Simulation summary

With r2SCAN+rVV10, we obtain for Fd-3m Bi2Ir2O7(100) on P42/mmc PtS(101) (remark: this method failed a lab check: work of separation) a separation work of 1.19 J/m2.

With r2SCAN+rVV10, we obtain for P63/mmc MoTe2(0001) on P63/m Ba4Ta2O9(0001) a separation work of 0.224 J/m2, a minimum interfacial distance of 3.65 Å and an interface dipole of 0.662 eV.

Calculations on TiC(100) (Fm-3m) on CaMg2As2(0001) (P-3m1) with r2SCAN+rVV10 yield a minimum interfacial distance of 2.02 Å and an interface dipole of 2.16 eV.

Calculations on a (101)-oriented LiCu3 surface in I4/mmm, tetragonal with r²SCAN yield a surface energy σ of 1.3 J/m2.

Calculations on Zr2InN(0001) (P63/mmc) on Cu2ZnSiTe4(103) (I-42m) with r2SCAN+rVV10 (remark: this method failed a lab check: work of separation) yield a separation work of 2.80 J/m2.

Calculations on Nb3Au(111) (Pm-3n) on Ba2Bi2O5(100) (P21/c) with r2SCAN+rVV10 (remark: this method failed a lab check: work of separation) yield a separation work of 2.86 J/m2.

Calculations on ScPt3(100) (Pm-3m) on Cu(100) (Fm-3m), coincidence cell 3 with r2SCAN+rVV10 yield a separation work of 3.64 J/m2, a minimum interfacial distance of 2.42 Å and a ΔΦ (ScPt3 relative to Cu) of 0.705 eV.

With r2SCAN with HSE06 band edges, we obtain for a HfPt/a-Al2O3 gate stack (remark: a learned potential made the glass; doubtful) a Schottky barrier Φp of 4.42 eV.

Calculations on Im-3m Ta(110) on I-4 InPS4(100) with r2SCAN+rVV10 with HSE06 band edges (remark: this method failed a lab check: a barrier's change between two metals on one substrate) yield a Schottky barrier Φn of 1.55 eV and a Schottky barrier Φp of 1.92 eV.

Calculations on Ag(110) (Fm-3m) on ZrO2(110) (Fm-3m) with r2SCAN+rVV10 with HSE06 band edges (remark: this method failed a lab check: a barrier's change between two metals on one substrate) yield a Schottky barrier Φn of 1.70 eV and a Schottky barrier Φp of 3.30 eV.

Calculations on PbTe(100) (Fm-3m) on Rb2P3(001) (Fmmm) with r2SCAN+rVV10 yield a separation work of 0.275 J/m2, a minimum interfacial distance of 3.71 Å and an interface dipole of 2.15 eV.

Calculations on MgTaN2 in P63/mmc, hexagonal with r²SCAN yield a density of 9.37 g/cm³, an energy relative to competing phases of 68 meV/atom, an atomisation energy per atom of 6.11 eV atom⁻¹ and a N(EF) of 0.22 per eV per atom.

With r2SCAN+rVV10 with HSE06 band edges, we obtain for monolayer ZrS2 on Co(10-10) (remark: this method failed a lab check: a barrier's change between two contacts, against spectra) a Schottky barrier Φn of 0.479 eV and a Schottky barrier Φp of 1.51 eV.

With r2SCAN+rVV10 with HSE06 band edges, we obtain for NiB(110) (Cmcm) on CaWO4(001) (I41/a) (remark: this method failed a lab check: a barrier's change between two metals on one substrate) a Schottky barrier Φn of 1.17 eV and a Schottky barrier Φp of 4.41 eV.

With r2SCAN+rVV10 with HSE06 band edges, we obtain for Ag(001) on AlF3(10−10) (rhombohedral trifluoride structure) a Schottky barrier Φn of 2.03 eV.

With r2SCAN+rVV10 with HSE06 band edges, we obtain for YF3(010) (Pnma) deposited on Ba3In2O6(001) (I4/mmm) a barrier height for holes going from YF3 to Ba3In2O6 of -5.69 eV and a barrier height for electrons going from Ba3In2O6 to YF3 of 2.51 eV.

With r2SCAN+rVV10 with HSE06 band edges, we obtain for Si(110) (Fd-3m) deposited on HfSiO4(101) (I41/amd), coincidence cell 3 a barrier height for holes going from Si to HfSiO4 of 2.78 eV and a barrier height for electrons going from HfSiO4 to Si of -3.40 eV.

Calculations on P4/nmm LiOH(001) on Pnma SrCO3(101) with r2SCAN+rVV10 yield a separation work of 0.430 J/m2, a minimum interfacial distance of 1.72 Å and an interface dipole of -0.796 eV.

With r2SCAN+rVV10 with HSE06 band edges, we obtain for P4/mbm Ta3B2(110) on Pnma NdRhO3(100) (remark: this method failed a lab check: a barrier's change between two metals on one substrate; 4f levels left out) a Schottky barrier Φn of 0.689 eV and a Schottky barrier Φp of 1.57 eV.

With r2SCAN+rVV10, we obtain for P-3m1 MgI2(0001) on Fm-3m SnF3(111) a separation work of 0.136 J/m2, a minimum interfacial distance of 3.35 Å and an interface dipole of -0.231 eV.

With r2SCAN+rVV10 with HSE06 band edges, we obtain for CaCN2(01-12) (R-3m) deposited on PbS(110) (Fm-3m) a barrier height for holes going from CaCN2 to PbS of -1.30 eV and a barrier height for electrons going from PbS to CaCN2 of 3.11 eV.

With r2SCAN+rVV10, we obtain for W(110) on ZnF2(110) (rutile structure) a separation between the metal and substrate slabs of 2.07 Å.

With r2SCAN+rVV10 with HSE06 band edges, we obtain for Ru2Si(001) (Pnma) on HfGeTe4(010) (Cmc21) (remark: this method failed a lab check: a barrier's change between two metals on one substrate) a Schottky barrier Φn of 0.215 eV and a Schottky barrier Φp of 0.436 eV.

With HSE06 with spin–orbit coupling, we obtain for the Zn0.3125Cd0.25Mg0.4375Se/Mg0.75Hg0.25Se heterojunction, (001) orientation, at the in-plane lattice constant of Mg0.75Hg0.25Se a barrier height for electrons going from Zn0.3125Cd0.25Mg0.4375Se to Mg0.75Hg0.25Se of -0.280 eV and a calculated energy gap of Mg0.75Hg0.25Se of 2.11 eV.